DFT results

Calculations on a Gd substitutional on Mo (GdMo) in 2H-molybdenum ditelluride with r²SCAN+rVV10 yield a nearest-neighbour distance dNN of Gd (neighbour: Te), charge 0 of 2.93 Å, a Δr(Gd) from the lattice site, q = 0 of 0.03 Å, a nearest-neighbour distance dNN of Gd (neighbour: Te), charge -2 of 2.91 Å and a Δr(Gd) from the lattice site, q = -2 of 0.01 Å.
With r²SCAN molecular dynamics, we obtain for the N recoil in gallium nitride (GaN) (P63mc) (hexagonal wurtzite lattice, struck atom bound to 4 gallium atoms, cell of 192 atoms at 0 K, knocked in the [0.45 -1 0.55 0.56] direction, 32° from heading straight for a bonded atom, initial line of flight missing the gallium atom 1.6 Å ahead by 1.0 Å) (remark: not checked against measurements) a displacement threshold energy Ed for creating a stable defect of any kind of 15.0 eV and a minimum recoil energy to create a vacancy–interstitial pair of either the recoiling atom or another atom of 15.0 eV.
Calculations on the gas-phase reaction HfCp2Cl2 + Si(NH2)4 → Hf(NH2)Cp2Cl + SiCl(NH2)3 (second reactant: a molecular model of an amino group; surface modeled: silicon nitride) with transition-state theory with Eckart tunneling on ωB97M-V//ωB97X-D3(BJ) (remark: not checked against measurements; part of the path wasn't followed, so the barrier may be higher) yield a log10 of the per-collision reaction probability at 100 °C in the high-pressure limit of -17.5, a log10 of the per-collision reaction probability at 200 °C in the high-pressure limit of -15.1, a log10 of the per-collision reaction probability at 300 °C in the high-pressure limit of -13.5 and a log10 of the per-collision reaction probability at 400 °C in the high-pressure limit of -12.4.
With transition-state theory on rev-vdW-DF2 with r²SCAN+rVV10's prefactor, we obtain for a single Ga adatom on bare AlN(10-10) (remark: the same calculation in r2SCAN+rVV10 missed its lab check on barriers) a single-path hopping rate in the most favourable direction at 25 °C of 5.5e+09 s⁻¹, a single-path hopping rate in the most favourable direction at 100 °C of 1.8e+10 s⁻¹ and a single-path hopping rate in the most favourable direction at 250 °C of 7.1e+10 s⁻¹.
With PBEsol ΔSCF on HSE06 geometries, we obtain for a Ga atom (bonded to 3 N at 1.93 to 1.95 Å and 1 O at 1.94 Å; bonded to the added O; 1.6 Å into the Al0.25Ga0.75N from the interface at the N face (000-1) of Al0.25Ga0.75N) at an N dangling bond (backed by two Ga and one Al) with O in place of the N (charge 0; 1.2 Å into the Al0.25Ga0.75N from the interface at the N face (000-1) of Al0.25Ga0.75N) in a stack of Al2O3/Al0.25Ga0.75N(0001) (remark: atoms' shifts narrowly missed their lab check; one small model of the interface; the glass has partly ordered) a Ga 2p core-level shift relative to the same atom in the defect-free structure of 0.23 eV, an initial-state contribution to the Ga 2p core-level shift relative to the same atom without the defect of 0.13 eV and a Ga 2p ΔBE, final-state part (with defect minus without, same atom) of 0.10 eV.
With DFT-LDA, we obtain for t-HfO2:Gd (P42/nmc) with 12.5% Gd on the cation sublattice and 3.12% charge-compensating V_O on the O sublattice (epitaxially strained to the (111) plane of the polar phase at 0% biaxial strain, in its own lowest-energy orientation, single Hf28Gd4O62 SQS) (remark: the same calculation in r2SCAN+rVV10 missed its lab check; the tetragonal cell is distorted, and is tetragonal only on average) an εr^S (static, mean) of 31.6, a static permittivity normal to the film at fixed strain, with its fourfold axis at about 55° to the film's normal of 27.2, a minimum principal value of the static relative permittivity tensor at fixed strain of 26.9, a middle principal static relative permittivity at fixed strain of 29.8 and a greatest principal value of the static relative permittivity tensor at zero strain change of 38.2.
Calculations on bulk Ge (Fd-3m) containing O_Ge defects at a site fraction of 0.781% (3.4×10²⁰ cm⁻³) (periodic array of neutral dopants, at the undoped r2SCAN lattice, site symmetry mm2, no spin-orbit coupling, conduction band edge taken at L) with r2SCAN meta-GGA (remark: not checked against measurements; another form is close in energy, and other methods may prefer it; its carriers are neither clearly free nor bound) yield a shift of the conduction band minimum on doping, referenced to the host atomic cores of 0.030 eV, a CBM spectral weight of 86 % and an O contribution to the conduction band minimum of 0.2 %.
With HSE06 hybrid DFT, we obtain for an Ir substitutional on Sn (IrSn) in rutile tin dioxide (ground-state structure at each charge state q) (remark: not checked against measurements) a (0/+1) CTL above the VBM of 1.74 eV, a pressure dependence of the (+1/0) level above EV, d(ET − EV)/dP of 7 meV/GPa and a pressure derivative of the (+1/0) level depth below the conduction-band minimum of 48 meV/GPa.
With r²SCAN+rVV10//rev-vdW-DF2, we obtain for the reaction Pt(CH3)2(cod)(g) + (CH3)3CNH2(g) → Pt(s) + CH3C(CH2)NH2(g) + 11/2 C2H4(g) (cod: 1,5-cyclooctadiene) (remark: this method missed its lab check, putting depositions too far uphill) a ΔE_elec of reaction of 4.07 eV, a Gibbs free energy of reaction at 200 °C and 1 bar partial pressure of each gas of -0.05 eV, a Gibbs free energy of reaction at 300 °C and 1 bar partial pressure of each gas of -0.83 eV and a Gibbs free energy of reaction at 400 °C and 1 bar partial pressure of each gas of -1.60 eV.
Calculations on antipolar orthorhombic (Pbca) HfO2 co-doped with 6.25 cat.% La and 6.25 cat.% Ta (epitaxially strained to the (001) plane of the polar phase at 0% biaxial strain, in its own lowest-energy orientation, single Hf28La2Ta2O64 SQS) with r²SCAN+rVV10 yield a mean La charge state from Bader partitioning, positive for electron loss of 2.15 e, a mean Hf charge state from Bader partitioning, positive for electron loss of 2.73 e, a mean Ta charge state from Bader partitioning, positive for electron loss of 3.04 e and a mean O charge state from Bader partitioning, positive for electron loss of -1.36 e.
With HSE06 on r²SCAN geometries, we obtain for an O atom (bonded to 1 In, 1 Ga and 2 Zn; 3.81 Å from the defect) at interstitial H (charge +1; as a hydroxyl; nearest metals Ga at 2.4 Å, Ga at 2.5 Å, Ga at 2.5 Å, Zn at 2.6 Å and In at 3.1 Å) in amorphous In-Ga-Zn oxide (In:Ga:Zn = 1:3:2) (remark: such values missed their lab check; a learned potential made the glass) a C_Q(¹⁷O) of -2.25 MHz.
Calculations on a rearranged form of bare C54-TiSi2(001), after adsorbing 3.8 Br per nm² (1.57 nm² cell) with RPBE//r²SCAN+rVV10 (remark: a rebuilt layer, which a real surface needn't reach) yield an electronic work function of 4.97 eV and a shift in work function (ΔΦ) caused by the surface modification of 0.67 eV.
Calculations on a Ga atom (bonded to 4 O; to 5 O without the defect; 3.56 Å from the defect) at interstitial H (charge +1; as a hydroxyl; nearest metals Ga at 2.4 Å, Zn at 2.5 Å, Ga at 3.2 Å, Ga at 3.3 Å and In at 3.4 Å) in amorphous InGaZnO4 generated with a cooling rate of 270 K/ps with HSE06 on r²SCAN geometries (remark: such values missed their lab check; a learned potential made the glass) yield a ⁷¹Ga quadrupolar coupling constant C_Q of 21.9 MHz.
Calculations on an Al atom (bonded to 3 O, and to Cu of the surface) of intact adsorbed Al(OMe)3 on pristine Cu(111) (coverage 1.14 × 10¹⁴ cm⁻²) with PBEsol ΔSCF on r²SCAN+rVV10 geometries (remark: its lab check passed, but had no case like this; its calibration, in a metal, may not carry over) yield an Al 2p3/2 core-level binding energy (CLBE, Fermi-level reference, aligned to one measured peak) of 72.87 eV.
Calculations on the reaction Si-C + CH3OH → Si-OCH3 + H-C of one molecule with one Si-C bond in amorphous hydrogenated silicon carbide (a-SiC:H) containing 42 at.% hydrogen (Si40C44H60 model) (single Si–C bond (1.91 Å) selected for a low-lying transition state, with the Si under attack coordinated by 1 H + 3 C and the leaving C coordinated by 1 H + 3 Si, angles to the bond 101°, 103° and 131°) with rev-vdW-DF2 on r²SCAN+rVV10 geometries (remark: the same calculation in r2SCAN+rVV10 missed its lab check on reaction energies; the glass is a bond-switching model) yield an overall reaction energy from the free gas molecule and guest-free glass to the product (negative if downhill) of -1.09 eV.
With optB88-vdW//rev-vdW-DF2, we obtain for the reaction CH3CHCH2N(CH3)CH3* → CH3CHCHN(CH3)CH3* + H* on Al-terminated Ni2Al3(10-11) (remark: not checked against measurements) a ΔE of reaction with adsorbates at infinite separation of -0.15 eV.
Calculations on gaseous Ta(CH2SiMe3)Cl4 (name: tetrachloro(trimethylsilylmethyl)tantalum) with ωB97X-D3(BJ) yield a Ta–C distance (center to ligand) of 2.085 Å, a length of the shortest bond between central Ta and ligand Cl of 2.280 Å, a center-to-ligand d_max(Ta–Cl) of 2.319 Å, a minimum C-Ta-Cl angle of 89 °, a maximum C-Ta-Cl angle of 117 ° and a smallest angle between two Ta–Cl bonds at the same Ta atom of 89 °.
With LAK on r²SCAN geometries, we obtain for an O atom (bonded to 4 Zn; 2.68 Å from the defect) at an O vacancy holding one H (charge +1; as H on metal; the missing O was bonded to 1 In and 3 Zn; nearest metals Zn at 1.7 Å, In at 1.9 Å, Zn at 2.2 Å, Zn at 2.7 Å and In at 3.3 Å) in a-In-Zn-O (cation ratio In:Zn = 1:2) (remark: such values missed their lab check; a learned potential made the glass) a C_Q(¹⁷O) of 1.79 MHz.
With DFT-LDA, we obtain for Be-doped polar orthorhombic ZrO2 (Pca2₁) with Be on 3.12% of cation sites and charge-compensating vacancies on 1.56% of O sites ((111)-oriented film at 0% epitaxial strain, biaxial, one Zr31BeO63 special quasirandom structure, uniform switching in which polar layers become spacers and vice versa) (remark: not checked against measurements) a switching barrier Eb of 20.1 meV per formula unit, a ΔE(reversed − initial), same dopant site occupancy of -6.7 meV per formula unit and a half the switched polarization along c of 48.9 μC/cm².
Calculations on a Ga atom (bonded to 4 O; 3.53 Å from the defect) at an O vacancy holding one H (charge +1; as H on metal; the missing O was bonded to 1 In and 2 Ga; nearest metals Ga at 1.9 Å, In at 2.2 Å, Ga at 2.4 Å, Ga at 2.9 Å and Ga at 3.5 Å) in a-In-Ga-O (cation ratio In:Ga = 1:1) with r2SCAN meta-GGA (remark: not checked against measurements; a learned potential made the glass; without the cell's charged background, about 0.2 eV higher per unit of positive charge; with the core hole its sign may differ) yield an initial-state ΔBE(Ga 1s) vs. the Ga mean in the defect-free film of 0.09 eV and a Ga 1s BE shift (initial state only, same atom, defective minus pristine) of 0.07 eV.
With r²SCAN+rVV10, we obtain for the ligand transfer O* + NbCl5 → O-NbCl4* + Cl*, which hands Cl to a top Mg atom (originally bonded to 5 O) on bare MgO(100) (1.41 nm² cell) (remark: not checked against measurements) a binding energy of the reactant on the surface before reaction (negative if bound) of -2.69 eV.
Calculations on the reaction Cu(dmap)2* → Cu(dmap)* + dmap* on Al-terminated θ-CuAl2(001) precovered with 10.9 O per nm² (1.83 nm² cell, dmap: 1-dimethylamino-2-propoxide) with rev-vdW-DF2 (remark: this method puts whole depositions too far uphill; the surface itself rearranges; the layer rearranges into a higher form than its reference, and a lower one may exist; an adsorbed state may be short-lived; it may split as it lands; the layer rearranges into a lower form than its reference; the layer has a lower arrangement that the search missed) yield a ΔE of reaction with adsorbates at infinite separation of -2.52 eV.
Calculations on a Br atom (bonded to Hf; one of 4 alike) of intact adsorbed HfBr4 on amorphous Si2N2O with surface densities of 1.7 NH2, 3.4 OH and 3.4 NH per nm² (coverage 0.85 × 10¹⁴ cm⁻²) with HSE06 ΔSCF on r²SCAN+rVV10 geometries (remark: not checked against measurements; one small patch, and a learned potential made the glass; the surface is metastable, as it has a lower form) yield an EB(Br 3d5/2) − EB(Br 3d5/2, Br bonded to Hf in HfBr4 gas) of -2.31 eV.
Calculations on a Ge dangling bond (backed by two Ge and one O) near the interface of SiO2 on Ge(001) (0.6 Å into the Ge from interface 1, total charge 0, reaction: Ge• + HF → Ge-F + H) with HSE06 hybrid DFT (remark: one path at one site in one model; not checked against measurements) yield a reaction energy for infinitely separated reactants and products of 1.07 eV.